Computed values

Compound & System & Functional & Remark & Result \\
\hline
ABC-type thermal ALD of Rh on Rh(111) (A = [RhCl(PF₃)₂]2, B = O₂, C = CH₃OH) & doses: 10 Pa for 2 s then 100 Pa for 10 s then 100 Pa for 10 s, with 5 s purges & a mean-field microkinetic model on rev-vdW-DF2 (worse than guessing on published processes) & this model missed its lab check; no growth of Rh, with solid RhO2 favoured; that may be false, as this functional puts deposition too far uphill & net areal density of Rh atoms added per cycle at 200 °C 0.00 atoms/nm²; net areal density of Rh atoms added per cycle at 300 °C 0.00 atoms/nm²; net areal density of Rh atoms added per cycle at 400 °C 0.058 atoms/nm² \\
H$_3$O⁺-mediated Si–N bond hydrolysis in Si(NH$_2$)$_3$–N(CH$_3$)$_2$ (SiCN cluster model) in aqueous solution & plus 3 explicit H2O, etchant conc. 1 M, proceeding associatively & r²SCAN-D4/SMD//B3LYP-D4 & this method missed its lab check; probably overstates the barrier, as another protonated group would leave first; ωB97M-V's Si-N barriers are far below those from measured etch rates & Gibbs free energy barrier at 25 °C (largest rise from the reactants or any preceding minimum) 37.2 kJ mol⁻¹; common logarithm of the transition-state theory (TST) rate per bond per second in 1 molar etchant at 25 °C 6.3 \\
reactant complex of the gas-phase oxidative addition Ru(CH3)Cp(CO) + HCl → RuH(CH3)CpCl(CO) & singlet state & PW6B95-D3(BJ)//ωB97X-D3(BJ) & not checked against measurements & relative enthalpy ΔH at 298 K (isolated reactants taken as zero) -44.6 kJ mol⁻¹ \\
a-Al$_2$O$_3$ (7.2 OH/nm²) & reaction O-[C4H12NSi]* + Mo(NtBu)2(NMe2)2 → O-Mo(NtBu)2(NMe2)* + [C4H12NSi]NMe2 (Mo(NtBu)2(NMe2)2 = bis(tert-butylimido)bis(dimethylamido)molybdenum) at a full inhibitor layer of bis(dimethylamino)dimethylsilane (bound by SiMe2(NMe2)2 + H* → SiC4H12N* + C2H7N; 1.8 per nm²), surface cell area 1.11 nm² & r²SCAN+rVV10 & an unconfirmed saddle; one patch of a glass that a learned potential made; the slab has a lower form & QTAIM charge of the reacting O atom at the transition state -1.49 e; QTAIM charge of the reacting Si atom at the transition state 3.03 e; QTAIM charge of the reacting Mo atom at the transition state 2.34 e; QTAIM charge of the reacting N atom at the transition state -1.44 e \\
gas-phase dissociation Hf(NEt2) → Hf + NEt2 & - & r²SCAN-D4//ωB97X-D3(BJ) & not checked against measurements; an atom's spin-orbit lowering may be too small & energy required to break the bond at T = 0 K 3.80 eV \\
bare (110) face of molybdenum & reaction TaCl5 → TaCl4* + Cl* at a full inhibitor layer of aniline (bound by aniline → C6H6N* + ½ H2; 2.6 per nm²), surface cell area 1.54 nm² & r²SCAN+rVV10 & not checked against measurements; the inhibitors move aside, over an unknown barrier & ΔE, separated reactants → adsorbed products -0.27 eV \\
the reaction cyclo[C(C(C)(CH3))CHCHC(CH)CHCH]* + O* → cyclo[C(C(C)(CH3))CHCHC(C)CHCH]* + OH* on Ru(10-11) & - & optB88-vdW//rev-vdW-DF2 & not checked against measurements & reaction energy with each species adsorbed separately 0.47 eV \\
gaseous MnCl(CO)3 & name: tricarbonylchloromanganese & ωB97X-D3(BJ) & - & net Hirshfeld charge on the Mn atom 0.13 e; net Hirshfeld charge on the Cl atom -0.20 e; Hirshfeld charge per carbonyl ligand 0.03 e \\
amorphous InGaZnO$_4$ (a-InGaZnO$_4$) & Zn atom (neighbours O at 2.00, 2.02, 2.03 and 2.44 Å; H at 1.59 Å; nearest metal Zn at 2.85 Å; 1.59 Å from the defect) at interstitial H (charge -1; as H on metal; nearest metals Zn at 1.6 Å, In at 2.1 Å, Zn at 2.8 Å, In at 3.0 Å and Ga at 3.3 Å) & LAK ΔSCF on r²SCAN geometries & not checked against measurements; a learned potential made the glass; usually not the lowest form at this charge; without the cell's charged background, about 0.2 eV higher per unit of positive charge & zinc 2p core-level binding energy minus its mean value in the film without defects 0.08 eV \\
gas-phase dissociative ionization e⁻ + TaCl4(dmae) → TaCl3(dmae) + Cl⁺ + 2 e⁻ & dmae: 2-dimethylaminoethoxo & PBE0-D3(BJ)//ωB97X-D3(BJ) & not checked against measurements & minimum energy thermochemically required for the reaction at 0 K 16.89 eV \\
the hcp Ru(0001) / 14.7 O atoms per nm² / CsCl-type NiAl(110) junction & listed from the bottom up, matched at 13:7 surface cells, strained by up to 1.1%, close-packed rows parallel & r²SCAN + Landauer transport & this method missed its lab check on sharp joins of pure metals; an idealized interface; a lower structure may exist & spin-up areal resistance 5.57 fΩ m²; specific resistance, ↓ spin channel only 5.54 fΩ m² \\
O vacancy in the interfacial region of orthorhombic Hf$_{0.5}$Zr$_{0.5}$O$_2$(100) on amorphous SiO$_2$ & 0.3 Å into the orthorhombic Hf0.5Zr0.5O2 from interface 1, total charge +2, reaction: H in the O vacancy + H on a nearby anion → the vacancy + H2 & HSE06 & one path at one site in one model; an end point may not be fully relaxed; more than one step, with one saddle converged; the path dips below its end; not checked against measurements & reverse barrier 0.59 eV \\
gaseous NO3 & name: the neutral radical of the nitrato ligand & r²SCAN-D4//ωB97X-D3(BJ) & not checked against measurements & IP_vert 12.93 eV; adiabatic IP (cation fragments into a weakly bound complex) 11.88 eV; EA_v 3.21 eV; anion vertical electron detachment energy (VEDE) 3.59 eV \\
the reaction Al(C2H5)(Cp)* → Al(Cp)* + C2H5* on Al-terminated Al3Ti(110) & - & RPBE//rev-vdW-DF2 & this method puts whole depositions too far uphill & reaction energy with each species adsorbed separately -0.29 eV \\
amorphous In-Ga oxide (In:Ga = 2:1) & O atom (neighbours In at 2.07 Å (which has 6 O), In at 2.20 Å (6 O), In at 2.24 Å (6 O), In at 2.42 Å (5 O); 2.53 Å from the defect) at an O vacancy (charge +1; the missing O was bonded to 2 In and 1 Ga; nearest metals Ga at 1.9 Å, In at 2.0 Å, In at 2.7 Å, In at 3.3 Å and In at 3.5 Å) & HSE06 on r²SCAN geometries & a learned potential made the glass; it may ionize in a larger cell; this form is never the stable one in HSE06 & atomic s spin population ρ$_s$ in the PAW sphere 0.007 electrons; l = 1 projected spin population in the atom's PAW augmentation sphere 0.041 electrons \\
Hf$_{0.5}$Zr$_{0.5}$O$_2$:Ce (12.5 cat%) in the monoclinic P21/c phase & cell and ions relaxed to zero stress, single Hf$_{14}$Zr$_{14}$Ce$_4$O$_{64}$ SQS cell & r²SCAN+rVV10 & - & shortest edge length of the pseudo-cubic unit cell 5.174 Å; middle pseudocubic lattice parameter 5.244 Å; longest pseudocubic axis 5.331 Å \\
non-crystalline SiO$_2$ & one He atom & rev-vdW-DF2 on r²SCAN+rVV10 geometries & not checked against measurements; a learned potential made the glass & E$_{sol}$ (most stable site, vs. free gas, < 0 if bound, median of 5 cells) -0.05 eV \\
bare anatase TiO$_2$(101) slab & ordered monolayer of the sulfonic acid C12H26O3S (R-SO3H → RSO3* + H*, R = dodecyl, H* on a surface anion), 3.45 × 10¹⁴ molecules/cm², 2 per cell & rev-vdW-DF2 & this kind of calculation missed its lab check; such tilts were far too large & average tail tilt angle from the surface normal 51.5 degrees \\
gas-phase electron-impact dissociative ionization AsO$_2$F + e⁻ → F⁺ + AsO$_2$ + 2e⁻ & - & ωB97M-V//ωB97X-D3(BJ) & not checked against measurements & minimum energy thermochemically required for the reaction at 0 K 21.24 eV \\
Al-substituted Si$_3$Ge (P-4m2, 3.12% of Ge atoms replaced, dopant density 3.8×10²⁰ cm⁻³) & long-range-ordered alloy, regularly spaced neutral dopants, constrained to the pristine r2SCAN cell, no SO coupling & HSE06 on r²SCAN geometries & not checked against measurements & E$_V$ − E$_F$ 0.179 eV; E$_C$ − E$_F$ 1.030 eV \\
As substituting for Si at the coincidence interface of tetragonal MoSi2(110) with Ti-terminated TiN(111) & most stable site, one solute atom per 0.71 nm², matched at 4:9 surface cells, rotated by 0.1°, TiN strained by 0.9% and 0.6% & r2SCAN & an idealized interface, with no sites tried inside the TiN & d$_{min}$(As-Ti) at the As solute 2.44 Å; d$_{min}$(As-Mo) at the As solute 2.51 Å; d$_{min}$(As-Si) at the As solute 2.57 Å; Bader charge on the As solute atom -0.76 e; volume of the Voronoi polyhedron around the As solute 13.7 Å³ \\
monolayer Bi$_2$Se$_3$ on monolayer InSe in antiparallel AbbA AcBaC stacking & bottom-up stacking notation, uppercase anions, strained into a commensurate 1×1 cell & rev-vdW-DF2 & not checked against measurements; sensitive to the choice of valence shells & energy relative to AbbA BaCbA stacking 87.80 meV per unit cell; interlayer distance between facing atomic planes 3.662 Å \\
vacant O site near the boundary between non-crystalline Al$_2$O$_3$ and non-crystalline InGaZnO$_4$ & 0.4 Å from interface 2 in a-Al$_2$O$_3$, coordinated by 2 Al and 2 In, E$_F$ at the a-InGaZnO$_4$ VBM, chemical potential referenced to O$_2$ molecules & HISS & one site in one model; includes a wider rearrangement of the stack; not converged with the cell's size; an unsure charge correction; a lower structure may be missing; not checked against measurements & formation energy (q = +2) -2.53 eV \\
p-OSG (SiCOH) with 2 CH3 per 3 Si (cell composition Si$_{27}$C$_{18}$O$_{45}$H$_{54}$) & reaction Si-CH3 + HCl → Si-Cl + CH4 of one molecule with one Si-CH3 bond, for one representative 1.83 Å Si–C bond, attacked Si coordinated by 3 O and 1 C, leaving C by 3 H and 1 Si, at 110°, 110° and 112° to the breaking bond & r²SCAN on r²SCAN+rVV10 geometries & the same calculation in r2SCAN+rVV10 missed its lab check on reaction energies; the glass is a bond-switching model & overall reaction energy from the separated molecule and glass to the reacted glass and gaseous by-product (negative if exothermic) -1.02 eV \\
gaseous TeOCl & name: chlorooxotellurium & PBE0-D3(BJ)//ωB97X-D3(BJ) & not checked against measurements; a ground state's spin is unsure & anion vertical electron detachment energy (VEDE) 2.22 eV \\
the reaction Ta(CH3)(NH3)Cl2* → Ta(NH3)Cl2* + CH3* on N-terminated ε-TaN(10-11) & - & harmonic transition-state theory on rev-vdW-DF2 & this method missed its lab check on barriers & base-10 logarithm of the forward reaction rate constant in s⁻¹ at 200 °C 9.4; base-10 logarithm of the forward reaction rate constant in s⁻¹ at 300 °C 10.2; base-10 logarithm of the forward reaction rate constant in s⁻¹ at 400 °C 10.7; log10 of the backward rate constant in site⁻¹ s⁻¹ at 300 °C and unit coverages 5.2 \\
a-InGaO (In:Ga = 1:5) & In atom (neighbours O at 2.07, 2.12, 2.16, 2.26, 2.29 and 2.52 Å; nearest metal Ga at 2.90 Å; 4.47 Å from the defect) at an O vacancy (charge +1; the missing O was bonded to 3 Ga; nearest metals Ga at 1.6 Å, Ga at 1.8 Å, Ga at 2.1 Å, Ga at 3.2 Å and Ga at 3.9 Å) & HSE06 on r²SCAN geometries & not checked against measurements; a learned potential made the glass; this method's Ga and In couplings were 30 to 70% too small in two measured radicals; the isotropic part lacks core polarization; this form is never the stable one in HSE06 & A$_{iso}$(¹¹⁵In) 35.1 MHz; smallest-magnitude principal value of the ¹¹⁵In hyperfine tensor 33.1 MHz; ¹¹⁵In A-tensor principal value (middle by absolute value) 33.7 MHz; ¹¹⁵In hyperfine coupling tensor principal component (largest in magnitude) 38.6 MHz \\
amorphous In$_2$O$_3$ (a-In$_2$O$_3$) & In atom (bonded to 5 O; to 6 O without the defect; 2.85 Å from the defect) at an O vacancy holding two H (charge +2; as one H on metal and a hydroxyl; the missing O was bonded to 4 In; nearest metals In at 2.1 Å, In at 2.5 Å, In at 2.8 Å, In at 2.9 Å and In at 3.5 Å) & LAK on r²SCAN geometries & such values missed their lab check, which had only other elements; a learned potential made the glass & C_Q (e²qQ/h) of ¹¹⁵In 180 MHz \\
gas-phase reaction Si(CH3)3(OCH3) + cyclo[NHSiH2NHSiH2] → Si(CH3)3(NHSiH2NHSiH2OCH3) & second reactant: a molecular model of a silazane ring of two Si; surface modeled: silicon nitride & transition-state theory with Eckart tunneling on r²SCAN-D4//ωB97X-D3(BJ) & not checked against measurements; a structure keeps a stray imaginary mode & log10 k$_{HPL}$ at 100 °C (k in cm³/molecule/s) -24.1; log10 k$_{HPL}$ at 200 °C (k in cm³/molecule/s) -22.6; log10 k$_{HPL}$ at 300 °C (k in cm³/molecule/s) -21.6; log10 k$_{HPL}$ at 400 °C (k in cm³/molecule/s) -20.9 \\
polar orthorhombic (Pca2_1) HfO$_2$, Sc on 6.25% of cation sites, compensating O vacancies on 1.56% of O sites, uncompensated O vacancies on 1.56% of O sites & cell and ions relaxed to zero stress, single Hf$_{30}$Sc$_2$O$_{62}$ SQS cell & r²SCAN+rVV10 & - & ECN(Sc) 6.2; average first-shell bond length of Sc 2.134 Å; ECN(Hf) 6.6; average first-shell bond length of Hf 2.127 Å; ECN(O) 3.4; average first-shell bond length of O 2.126 Å \\
a free-standing (010) film of 4 cation layers cut from polar orthorhombic (Pca21) HfO2 & polar axis c, with 2 H2O taken up on each face per 26 Å² cell & HSE06 on r²SCAN+rVV10 geometries & not checked against measurements; sensitive to the arrangement of H; the k-mesh can miss a band edge & mean electron affinity χ of the two faces, referenced to the bulk conduction band minimum 1.87 eV \\
reaction [Ag(H$_2$O)$_4$]⁺ + C$_2$H$_4$NO$_2$⁻ ⇌ [Ag(C$_2$H$_4$NO$_2$)(H$_2$O)$_2$] + 2 H$_2$O in aqueous solution & ligand, in any protonation state: glycinate & r²SCAN-D4/SMD//B3LYP-D4 with 12 explicit outer waters & the same calculation in ωB97M-V/SMD missed its lab check; the method's mean absolute error on like measurements is 1.9 log units & base-10 logarithm of the binding constant K at 25 °C 2.5 \\